Calculated properties

monoclinic Ba<sub>3</sub>Cu<sub>2</sub>RuO<sub>9</sub> [No. 12] | r2SCAN+U | 5p orbital population per Ba atom (occupied states) 5.9 | barium 5p band centre (filled states only, Fermi level at zero) -10.60 eV | 3d orbital population per Cu atom (occupied states) 9.1 | copper 3d band centre (filled states only, Fermi level at zero) -3.90 eV | 4d orbital population per Ru atom (occupied states) 5.4 | ruthenium 4d band centre (filled states only, Fermi level at zero) -5.48 eV
Y3ZrAl8 [R3m] | DFT-r2SCAN | 4d orbital population per Y atom (occupied states) 2.2 | yttrium 4d band centre (filled states only, Fermi level at zero) -1.87 eV | 4d orbital population per Zr atom (occupied states) 3.1 | zirconium 4d band centre (filled states only, Fermi level at zero) -1.51 eV | 3p orbital population per Al atom (occupied states) 2.3 | aluminum 3p band centre (filled states only, Fermi level at zero) -3.19 eV
triclinic BaHgSn<sub>2</sub>Cl<sub>8</sub> [No. 2] | r2SCAN+rVV10 | 5p orbital population per Ba atom (occupied states) 6.0 | occupied Ba 5p band center relative to the valence band maximum -11.69 eV | 5d orbital population per Hg atom (occupied states) 9.9 | occupied Hg 5d band center relative to the valence band maximum -6.06 eV | 5s orbital population per Sn atom (occupied states) 1.9 | occupied Sn 5s band center relative to the valence band maximum -4.05 eV
cubic LaV<sub>2</sub>Al<sub>20</sub> [No. 227] | DFT-r2SCAN | 3p orbital population per Al atom (occupied states) 2.1 | aluminum 3p band centre (filled states only, Fermi level at zero) -4.29 eV
orthorhombic W<sub>3</sub>Cr<sub>3</sub>B<sub>4</sub> [No. 38] | DFT-r2SCAN | 5d orbital population per W atom (occupied states) 4.9 | tungsten 5d band centre (filled states only, Fermi level at zero) -4.16 eV | 3d orbital population per Cr atom (occupied states) 5.1 | chromium 3d band centre (filled states only, Fermi level at zero) -2.60 eV | 2p orbital population per B atom (occupied states) 2.6 | boron 2p band centre (filled states only, Fermi level at zero) -4.98 eV
tetragonal Au<sub>7</sub>InAl<sub>2</sub> [No. 139] | DFT-r2SCAN | 3p orbital population per Al atom (occupied states) 2.5 | aluminum 3p band centre (filled states only, Fermi level at zero) -4.21 eV
rhombohedral Ti<sub>2</sub>CBi [No. 166] | DFT-r2SCAN | 6p orbital population per Bi atom (occupied states) 3.5 | bismuth 6p band centre (filled states only, Fermi level at zero) -3.73 eV
monoclinic NaGeWO<sub>5</sub> [No. 15] | r2SCAN+U | 2p orbital population per O atom (occupied states) 5.0 | occupied O 2p band center relative to the valence band maximum -4.49 eV
Pd5Te2 [C2/m] | DFT-r2SCAN | 4d orbital population per Pd atom (occupied states) 9.3 | palladium 4d band centre (filled states only, Fermi level at zero) -2.75 eV | 5s orbital population per Te atom (occupied states) 1.8 | tellurium 5s band centre (filled states only, Fermi level at zero) -12.43 eV | 5p orbital population per Te atom (occupied states) 4.0 | tellurium 5p band centre (filled states only, Fermi level at zero) -4.93 eV
tetragonal Ca<sub>2</sub>Ni<sub>4</sub>InSb<sub>3</sub> [No. 115] | DFT-r2SCAN | 3d orbital population per Ni atom (occupied states) 9.0 | nickel 3d band centre (filled states only, Fermi level at zero) -1.80 eV | 5s orbital population per In atom (occupied states) 1.3 | indium 5s band centre (filled states only, Fermi level at zero) -5.96 eV | 5p orbital population per In atom (occupied states) 2.5 | 5s orbital population per Sb atom (occupied states) 1.6
triclinic Pd<sub>2</sub>Pt<sub>2</sub>Cu<sub>5</sub> [No. 2] | DFT-r2SCAN | 4d orbital population per Pd atom (occupied states) 9.4 | palladium 4d band centre (filled states only, Fermi level at zero) -2.80 eV | 5d orbital population per Pt atom (occupied states) 9.2 | platinum 5d band centre (filled states only, Fermi level at zero) -3.09 eV | 3d orbital population per Cu atom (occupied states) 9.8 | copper 3d band centre (filled states only, Fermi level at zero) -2.40 eV
orthorhombic Cd(HF<sub>2</sub>)<sub>2</sub> [No. 70] | DFT-r2SCAN | 4d orbital population per Cd atom (occupied states) 10 | occupied Cd 4d band center relative to the valence band maximum -3.99 eV | 1s orbital population per H atom (occupied states) 0.3 | occupied H 1s band center relative to the valence band maximum -5.36 eV | 2p orbital population per F atom (occupied states) 5.7 | occupied F 2p band center relative to the valence band maximum -1.53 eV
cubic SrZr<sub>3</sub>O<sub>4</sub>F<sub>6</sub> [No. 225] | DFT-r2SCAN | 4d orbital population per Zr atom (occupied states) 1.6 | occupied Zr 4d band center relative to the valence band maximum -3.43 eV | 2p orbital population per O atom (occupied states) 4.9 | occupied O 2p band center relative to the valence band maximum -1.60 eV | 2p orbital population per F atom (occupied states) 5.6 | occupied F 2p band center relative to the valence band maximum -3.26 eV
monoclinic Cr<sub>2</sub>P<sub>5</sub>O<sub>15</sub> [No. 13] | r2SCAN+U | 3d orbital population per Cr atom (occupied states) 4.1 | occupied Cr 3d band center relative to the valence band maximum -3.44 eV | 3p orbital population per P atom (occupied states) 0.9 | occupied P 3p band center relative to the valence band maximum -8.28 eV | 2p orbital population per O atom (occupied states) 4.7 | occupied O 2p band center relative to the valence band maximum -6.16 eV
tetragonal Pd<sub>5</sub>Au<sub>4</sub>In [No. 123] | DFT-r2SCAN | 4d orbital population per Pd atom (occupied states) 9.4 | palladium 4d band centre (filled states only, Fermi level at zero) -2.35 eV | 5d orbital population per Au atom (occupied states) 9.7 | gold 5d band centre (filled states only, Fermi level at zero) -3.80 eV | 5s orbital population per In atom (occupied states) 1.0 | indium 5s band centre (filled states only, Fermi level at zero) -6.72 eV
double perovskite Ba<sub>2</sub>SmSbO<sub>6</sub> | DFT-r2SCAN | 5p orbital population per Ba atom (occupied states) 5.9 | occupied Ba 5p band center relative to the valence band maximum -10.85 eV | 5d orbital population per Sm atom (occupied states) 1.5 | occupied Sm 5d band center relative to the valence band maximum -2.40 eV | 5s orbital population per Sb atom (occupied states) 0.7 | occupied Sb 5s band center relative to the valence band maximum -7.09 eV
RbMnSeCl6 [P1] | r2SCAN+U+rVV10 | 4p orbital population per Rb atom (occupied states) 6.0 | occupied Rb 4p band center relative to the valence band maximum -9.96 eV | 3d orbital population per Mn atom (occupied states) 5.1 | occupied Mn 3d band center relative to the valence band maximum -4.40 eV | 4p orbital population per Se atom (occupied states) 3.6 | 3p orbital population per Cl atom (occupied states) 5.4
tetragonal CaCe<sub>2</sub>Te<sub>4</sub> [No. 122] | r2SCAN+rVV10 | 5d orbital population per Ce atom (occupied states) 1.9 | 4f orbital population per Ce atom (occupied states) 1.2 | occupied Ce 4f band center relative to the valence band maximum -0.13 eV | 5s orbital population per Te atom (occupied states) 1.7 | occupied Te 5s band center relative to the valence band maximum -10.73 eV | 5p orbital population per Te atom (occupied states) 4.7
C12H7FeNO3S3 [P21] | r2SCAN+rVV10 | 2p orbital population per N atom (occupied states) 3.4 | occupied N 2p band center relative to the valence band maximum -6.00 eV | 1s orbital population per H atom (occupied states) 0.6 | occupied H 1s band center relative to the valence band maximum -6.39 eV | 3d orbital population per Fe atom (occupied states) 6.8 | occupied Fe 3d band center relative to the valence band maximum -2.85 eV
trigonal Ti<sub>4</sub>Al<sub>2</sub>CO [No. 164] | DFT-r2SCAN | 2p orbital population per O atom (occupied states) 4.9 | oxygen 2p band centre (filled states only, Fermi level at zero) -7.65 eV
Rb5KTe3 [C2/c] | r2SCAN+rVV10 | 4p orbital population per Rb atom (occupied states) 6.0 | occupied Rb 4p band center relative to the valence band maximum -10.86 eV | 3p orbital population per K atom (occupied states) 6.0 | occupied K 3p band center relative to the valence band maximum -13.69 eV | 5s orbital population per Te atom (occupied states) 1.8 | occupied Te 5s band center relative to the valence band maximum -8.63 eV
monoclinic SrTiGe<sub>2</sub>O<sub>7</sub> [No. 5] | DFT-r2SCAN | 3d orbital population per Ti atom (occupied states) 1.9 | occupied Ti 3d band center relative to the valence band maximum -3.02 eV | 4s orbital population per Ge atom (occupied states) 0.5 | occupied Ge 4s band center relative to the valence band maximum -7.06 eV | 4p orbital population per Ge atom (occupied states) 1.0 | occupied Ge 4p band center relative to the valence band maximum -3.97 eV
C7H6O4 [P-1] | r2SCAN+rVV10 | 2p orbital population per C atom (occupied states) 2.5 | occupied C 2p band center relative to the valence band maximum -5.32 eV | 1s orbital population per H atom (occupied states) 0.5 | occupied H 1s band center relative to the valence band maximum -6.87 eV | 2p orbital population per O atom (occupied states) 4.6 | occupied O 2p band center relative to the valence band maximum -5.20 eV
tetragonal LaSnOTe<sub>2</sub> [No. 129] | r2SCAN+rVV10 | 5p orbital population per Sn atom (occupied states) 2.1 | tin 5p band centre (filled states only, Fermi level at zero) -3.83 eV | 2p orbital population per O atom (occupied states) 4.7 | oxygen 2p band centre (filled states only, Fermi level at zero) -3.23 eV | 5s orbital population per Te atom (occupied states) 1.8 | tellurium 5s band centre (filled states only, Fermi level at zero) -10.82 eV